Calculated properties

SnSi$_7$C$_8$ in Pm
functional: MACE-MPA-0 (machine-learned potential)
Hill-averaged shear modulus G$_H$: 140.6 GPa
aggregate Young's modulus Y (VRH): 342.1 GPa
VRH Poisson's ratio: 0.216
empirical-model Hv: 21.23 GPa

TiPtSi$_2$ in Pmn2$_1$
functional: PET-OMat-S (machine-learned potential)
Hill-averaged shear modulus G$_H$: 52.62 GPa
aggregate Young's modulus Y (VRH): 142.3 GPa

ZnHgTe$_2$ in P-4m2
functional: r2SCAN meta-GGA
Hill-averaged shear modulus G$_H$: 18.36 GPa
aggregate Young's modulus Y (VRH): 48.45 GPa
VRH Poisson's ratio: 0.320
longitudinal wave speed c$_L$ in a polycrystal: 3.193 km/s
polycrystalline shear wave velocity: 1.644 km/s
Debye temperature Θ$_D$ from the average sound velocity: 172.9 K

Ti$_4$HgPbC$_2$ in P-6m2
functional: PET-OMAD-S (machine-learned potential)
Hill-averaged shear modulus G$_H$: 73.93 GPa
aggregate Young's modulus Y (VRH): 186.0 GPa
elastic stiffness c11: 256.7 GPa
elastic stiffness c12: 83.40 GPa
elastic stiffness c13: 65.54 GPa
elastic stiffness c33: 216.9 GPa

MgMnRh$_4$O$_8$ in F-43m
functional: MACE-MPA-0 (machine-learned potential)
Hill-averaged shear modulus G$_H$: 35.93 GPa
aggregate Young's modulus Y (VRH): 100.5 GPa
highest phonon frequency at q = 0 for the cell used in the calculation: 564.9 cm⁻¹
formation energy referenced to the Fd-3m phases of MgRh$_2$O$_4$ and MnRh$_2$O$_4$: 3.471 meV atom⁻¹

Sr$_3$ZrTi$_2$O$_9$ in P-3m1
functional: MACE-MPA-0+D3(BJ) (machine-learned potential)
Hill-averaged shear modulus G$_H$: 100.5 GPa
aggregate Young's modulus Y (VRH): 251.8 GPa
elastic stiffness c11: 304.2 GPa
elastic stiffness c12: 104.1 GPa
elastic stiffness c13: 108.4 GPa
elastic stiffness c33: 277.3 GPa

PbAl$_2$SnO$_6$ in R3
functional: MACE-MPA-0+D3(BJ) (machine-learned potential)
Hill-averaged shear modulus G$_H$: 78.00 GPa
aggregate Young's modulus Y (VRH): 202.5 GPa
elastic stiffness c11: 332.3 GPa
elastic stiffness c12: 142.4 GPa
elastic stiffness c13: 73.58 GPa
elastic stiffness c33: 279.0 GPa

Ti$_4$MoN$_5$ in C2/m
functional: PET-MAD-S 1.6 (machine-learned potential)
Hill-averaged shear modulus G$_H$: 128.3 GPa
aggregate Young's modulus Y (VRH): 332.9 GPa

Cu$_2$GaAlO$_4$ in P-3m1
functional: DFT (PBEsol)
Hill-averaged shear modulus G$_H$: 70.60 GPa
aggregate Young's modulus Y (VRH): 186.6 GPa
elastic stiffness c11: 267.9 GPa
elastic stiffness c12: 82.59 GPa
elastic stiffness c13: 102.6 GPa

ZnCd$_2$Mn$_3$Te$_6$ in P312
functional: SevenNet-l3i5 (machine-learned potential)
remark: not the ground state
Hill-averaged shear modulus G$_H$: 7.02 GPa
aggregate Young's modulus Y (VRH): 20.03 GPa
elastic stiffness c11: 60.59 GPa
elastic stiffness c12: 48.65 GPa
elastic stiffness c13: 33.53 GPa
elastic stiffness c33: 60.97 GPa

TaVSe8 in P422
functional: PET-OMat-S (machine-learned potential)
Hill-averaged shear modulus G$_H$: 31.29 GPa
aggregate Young's modulus Y (VRH): 76.98 GPa
elastic stiffness c11: 106.6 GPa
elastic stiffness c12: 25.04 GPa
elastic stiffness c13: 19.26 GPa
elastic stiffness c33: 90.02 GPa

In$_8$N$_2$SbPAs$_4$ in P1
functional: PET-MAD-S 1.6 (machine-learned potential)
Hill-averaged shear modulus G$_H$: 25.96 GPa
aggregate Young's modulus Y (VRH): 68.58 GPa
highest phonon frequency at q = 0 for the cell used in the calculation: 464.8 cm⁻¹
formation energy referenced to the Cm phases of In$_4$NPAs$_2$ and In$_4$NSbAs$_2$: 4.876 meV atom⁻¹

K$_4$AgAuP$_2$ in C2/m
functional: DFT (PBEsol)
Hill-averaged shear modulus G$_H$: 12.58 GPa
aggregate Young's modulus Y (VRH): 32.41 GPa
highest phonon frequency at q = 0 for the cell used in the calculation: 310.1 cm⁻¹
formation energy referenced to the Cmcm phases of K$_2$AuP and K$_2$AgP: -2.963 meV atom⁻¹
VRH Poisson's ratio: 0.289
longitudinal wave speed c$_L$ in a polycrystal: 3.260 km/s

LiNbO3-type MgSiO$_3$
functional: rigid-ion Morse (force field)
Hill-averaged shear modulus G$_H$: 93.22 GPa
aggregate Young's modulus Y (VRH): 243.3 GPa
elastic stiffness c11: 423.1 GPa
elastic stiffness c12: 174.7 GPa
elastic stiffness c13: 97.49 GPa
elastic stiffness c33: 323.7 GPa
experiment: MgSiO3 (Ca-poor pyroxene): shear modulus = 76 GPa; MgSiO3 (phase not stated): Young's modulus = 90 GPa (ceramic)

SnSiGeC$_3$ in Cm
functional: SevenNet-0 (machine-learned potential)
Hill-averaged shear modulus G$_H$: 89.55 GPa
aggregate Young's modulus Y (VRH): 228.6 GPa
highest phonon frequency at q = 0 for the cell used in the calculation: 785.8 cm⁻¹
formation energy referenced to the P3m1 phases of SnSi$_2$C$_3$ and SnGe$_2$C$_3$: -5.127 meV atom⁻¹

PdPt$_2$Ni$_{12}$ in C2/m
functional: EAM (force field)
Hill-averaged shear modulus G$_H$: 66.70 GPa
aggregate Young's modulus Y (VRH): 177.9 GPa
highest phonon frequency at q = 0 for the cell used in the calculation: 300.9 cm⁻¹
formation energy referenced to the R-3m phases of PdNi$_4$ and PtNi$_4$: 11.16 meV atom⁻¹
VRH Poisson's ratio: 0.334
longitudinal wave speed c$_L$ in a polycrystal: 4.851 km/s

Nb$_2$AsP in Cm
functional: PET-OMat-S (machine-learned potential)
Hill-averaged shear modulus G$_H$: 96.86 GPa
aggregate Young's modulus Y (VRH): 244.7 GPa
VRH Poisson's ratio: 0.263
longitudinal wave speed c$_L$ in a polycrystal: 6.505 km/s
polycrystalline shear wave velocity: 3.689 km/s
Debye temperature Θ$_D$ from the average sound velocity: 474.8 K

BiSbSe$_2$Te in R3m
functional: SevenNet-0+D3(BJ) (machine-learned potential)
Hill-averaged shear modulus G$_H$: 14.95 GPa
aggregate Young's modulus Y (VRH): 40.39 GPa
elastic stiffness c11: 69.21 GPa
elastic stiffness c12: 34.95 GPa
elastic stiffness c13: 35.45 GPa
elastic stiffness c33: 56.54 GPa

Sn$_2$SiGe$_3$ in Cm
functional: SevenNet-l3i5 (machine-learned potential)
Hill-averaged shear modulus G$_H$: 22.02 GPa
aggregate Young's modulus Y (VRH): 58.63 GPa
VRH Poisson's ratio: 0.331
empirical-model Hv: 3.326 GPa
longitudinal wave speed c$_L$ in a polycrystal: 4.158 km/s
polycrystalline shear wave velocity: 2.090 km/s

Na$_3$AgF$_4$ in Pm-3m
functional: PET-MAD-S 1.6 (machine-learned potential)
Hill-averaged shear modulus G$_H$: 22.06 GPa
aggregate Young's modulus Y (VRH): 58.40 GPa
highest phonon frequency at q = 0 for the cell used in the calculation: 317.0 cm⁻¹
formation energy referenced to the Fm-3m phases of AgF and NaF: 32.43 meV atom⁻¹
VRH Poisson's ratio: 0.324
longitudinal wave speed c$_L$ in a polycrystal: 4.628 km/s

Sc3YAl2N6 in C2
functional: PET-OMat-S+D3(BJ) (machine-learned potential)
Hill-averaged shear modulus G$_H$: 117.2 GPa
aggregate Young's modulus Y (VRH): 286.6 GPa
highest phonon frequency at q = 0 for the cell used in the calculation: 674.7 cm⁻¹
formation energy referenced to the C2 phases of ScYN$_2$ and ScAlN$_2$: 69.12 meV atom⁻¹

WMo$_3$N$_4$ in P-6m2
functional: PET-OMat-S (machine-learned potential)
Hill-averaged shear modulus G$_H$: 209.2 GPa
aggregate Young's modulus Y (VRH): 524.2 GPa
elastic stiffness c11: 602.2 GPa
elastic stiffness c12: 226.9 GPa
elastic stiffness c13: 201.6 GPa
elastic stiffness c33: 727.2 GPa

YScInN$_3$ in P3m1
functional: DFT (PBE)
Hill-averaged shear modulus G$_H$: 95.21 GPa
aggregate Young's modulus Y (VRH): 240.6 GPa
elastic stiffness c11: 327.8 GPa
elastic stiffness c12: 103.2 GPa
elastic stiffness c13: 84.68 GPa

InAsCrO$_6$ in P312
functional: MACE-MPA-0 (machine-learned potential)
Hill-averaged shear modulus G$_H$: 72.77 GPa
aggregate Young's modulus Y (VRH): 188.3 GPa
highest phonon frequency at q = 0 for the cell used in the calculation: 597.8 cm⁻¹
VRH Poisson's ratio: 0.294
longitudinal wave speed c$_L$ in a polycrystal: 6.633 km/s
polycrystalline shear wave velocity: 3.583 km/s

Mg6SiGe2 in Immm
functional: DFT (PBEsol)
Hill-averaged shear modulus G$_H$: 45.58 GPa
aggregate Young's modulus Y (VRH): 107.0 GPa
VRH Poisson's ratio: 0.173
longitudinal wave speed c$_L$ in a polycrystal: 6.460 km/s
polycrystalline shear wave velocity: 4.062 km/s
Debye temperature Θ$_D$ from the average sound velocity: 480.1 K

InGaN2 in C2/m
functional: PET-OMat-S (machine-learned potential)
Hill-averaged shear modulus G$_H$: 65.99 GPa
aggregate Young's modulus Y (VRH): 175.6 GPa
VRH Poisson's ratio: 0.331
longitudinal wave speed c$_L$ in a polycrystal: 5.811 km/s
polycrystalline shear wave velocity: 2.922 km/s
Debye temperature Θ$_D$ from the average sound velocity: 433.2 K

YTaBr4Cl4 in P2
functional: SevenNet-l3i5+D3(BJ) (machine-learned potential)
Hill-averaged shear modulus G$_H$: 5.05 GPa
aggregate Young's modulus Y (VRH): 13.34 GPa
highest phonon frequency at q = 0 for the cell used in the calculation: 400.1 cm⁻¹
formation energy referenced to the P2 phases of YTaCl$_8$ and YTaBr$_8$: -6.687 meV atom⁻¹
VRH Poisson's ratio: 0.320

wurtzite MgSe in P6$_3$mc
functional: PET-MAD-S 1.6 (machine-learned potential)
Hill-averaged shear modulus G$_H$: 17.34 GPa
aggregate Young's modulus Y (VRH): 46.37 GPa
elastic stiffness c11: 72.92 GPa
elastic stiffness c12: 37.17 GPa
elastic stiffness c13: 33.59 GPa
elastic stiffness c33: 72.61 GPa

InGaAlAs$_3$ in P3m1
functional: SevenNet-0 (machine-learned potential)
Hill-averaged shear modulus G$_H$: 22.01 GPa
aggregate Young's modulus Y (VRH): 57.81 GPa
elastic stiffness c11: 86.49 GPa
elastic stiffness c12: 38.28 GPa
elastic stiffness c13: 32.35 GPa
elastic stiffness c33: 86.28 GPa

HfSiC2 in P3m1
functional: DFT (PBEsol)
Hill-averaged shear modulus G$_H$: 34.23 GPa
aggregate Young's modulus Y (VRH): 96.43 GPa
elastic stiffness c11: 296.7 GPa
elastic stiffness c12: 103.4 GPa

TiSiN2O in Cc
functional: MACE-MPA-0+D3(BJ) (machine-learned potential)
remark: doubtful: it relaxed to a cell whose proportions differ from the given one's by over 8%
Hill-averaged shear modulus G$_H$: 51.19 GPa
aggregate Young's modulus Y (VRH): 132.3 GPa
highest phonon frequency at q = 0 for the cell used in the calculation: 929.2 cm⁻¹
VRH Poisson's ratio: 0.292
longitudinal wave speed c$_L$ in a polycrystal: 7.651 km/s
polycrystalline shear wave velocity: 4.147 km/s

SnPtS$_3$Se in Pm
functional: PET-OMAD-S+D3(BJ) (machine-learned potential)
Hill-averaged shear modulus G$_H$: 32.41 GPa
aggregate Young's modulus Y (VRH): 82.39 GPa
VRH Poisson's ratio: 0.271